DFT results

monoclinic ordered Mg₀.₅Zn₁.₅TiO₄ (space group No. 9) by r2SCAN -> calculated E_g^dir 2.46 eV